First-principles data

When AgHgSI [P212121] is calculated with r2SCAN+rVV10, the formation energy is -0.26 eV atom⁻¹.